Crystal & Symmetry & Case & lab value & Method & Remark & Ionization energy [eV] \\
\hline
BiSbSTe2 & R3m & sheet, 1 layer & - & LDA & doubtful & 6.2 \\
zinc blende BP & F$\bar{4}$3m, cubic & (110) facet, d$_{slab}$ = 20.9 Å & - & rSCAN & - & 5.7 \\
GeSnI$_{4}$ & - & 2D sheet & - & PBE & - & 5.8 \\
NaCl-type BaTe & - & (110) facet, d$_{slab}$ = 22.6 Å & BaTe (cubic, Fm-3m): ionisation energy 4.8 eV (298 K, photoelectric threshold) & HSE06@PBE & - & 4.4 \\
wurtzite InAs & P6$_{3}$mc, hexagonal & (10$\bar{1}$0) facet, d$_{slab}$ = 14.9 Å & InAs (F-43m): ionisation energy 5.3 eV (photoemission threshold) & PBE0+D3(BJ) & - & 5.5 \\
Ge$_{3}$Si & R3m, rhombohedral & (11$\bar{2}$0) facet, hydrogen-terminated film, 7.9 Å thick & - & HSE06@PBE & - & 4.8 \\
GeSiO4 & P-421m & (001) surface, 11.2 Å film & - & revPBE & - & 6.1 \\
Ga$_{2}$AsCl & Pmn2$_{1}$, orthorhombic & (100) facet, d$_{slab}$ = 8.0 Å & - & LDA & - & 5.4 \\
CdSiP$_{2}$ & - & (11$\bar{2}$0)-oriented film, slab thickness of about 8 Å, surface indexed in the ordered cell & - & PBEsol & - & 5.2 \\
Ga$_{5}$InSe$_{3}$Te$_{2}$S & - & 2D sheet & - & HSE06@PBE & doubtful & 5.9 \\
monoclinic ZrO$_{2}$ & P2$_{1}$/c, monoclinic & (010) facet, d$_{slab}$ = 5.2 Å & - & HSE06@PBE & - & 5.0 \\
CrCl3 & - & sheet & - & PBEsol & - & 6.5 \\
SnPbSSe & R3m, rhombohedral & (11$\bar{2}$0) facet, d$_{slab}$ = 8.4 Å & - & HSEsol & - & 4.8 \\
beta-NbNO & - & (001) facet, d$_{slab}$ = 10.3 Å & - & PBE & - & 6.8 \\
Mg4Se3Te & Cm & (010) surface, 8.6 Å film & - & LDA & - & 6.2 \\
rhombohedral LaOF & R-3m & (11-20) surface, 6.0 Å film & - & PBE & - & 4.5 \\
ZrHf$_{2}$Se$_{6}$ & C2/m, monoclinic & 2D sheet, 1L nanosheet & - & LDA & - & 5.7 \\
Pb3SeTe2 & I4/mmm & (110) surface, 12.7 Å film & - & PBE+rVV10L & - & 4.6 \\
In8Se5S3 & Cm & sheet, 1 layer & - & PBE+D3(BJ) & - & 6.1 \\
Ga$_{2}$SeS & - & 2D sheet & - & PBE & doubtful & 5.9 \\
HfO$_{2}$ & - & (100)-oriented film, thickness ≈ 9 Å, Ti substituted for the outermost Hf & - & LDA & - & 6.3 \\
Ta2O5 & Pmmn & (010) surface, 19.5 Å film & - & vdW-DF & - & 5.4 \\
RbKCl2 & P4/mmm & (110) surface, 6.3 Å film & - & LDA & - & 6.2 \\
Mo$_{2}$Te$_{3}$S & Cm, monoclinic & 2D sheet, thickness of 2 layers & - & LDA & doubtful & 4.5 \\
ZrHfO$_{4}$ & Cmmm, orthorhombic & (100) facet, d$_{slab}$ = 13.7 Å & - & HSE06@PBE & - & 8.6 \\
ScYO$_{3}$ & P2$_{1}$/m, monoclinic & (010) facet, d$_{slab}$ = 7.5 Å & - & PBEsol & - & 4.9 \\
ZnMnS$_{2}$ & P3m1, trigonal & (11$\bar{2}$0) facet, d$_{slab}$ = 7.7 Å & - & PBEsol & not the ground state & 5.0 \\
ZnHgCdS$_{3}$ & P3m1, trigonal & (11$\bar{2}$0) facet, d$_{slab}$ = 8.2 Å & - & revPBE & - & 5.8 \\
Al$_{2}$InAs$_{3}$ & P3m1, trigonal & (11$\bar{2}$0) facet, d$_{slab}$ = 6.2 Å & - & r2SCAN & - & 5.5 \\
Ga$_{3}$InAs$_{4}$ & Cm, monoclinic & (010) facet, d$_{slab}$ = 10.2 Å & - & PBE & - & 5.0 \\
SnGe$_{4}$SeTe$_{4}$ & R3m, rhombohedral & (11$\bar{2}$0) facet, d$_{slab}$ = 6.3 Å & - & HSE03 & - & 5.2 \\
MgZn2S3 & P3m1 & (11-20) surface, 5.8 Å film & - & PBEsol & - & 6.0 \\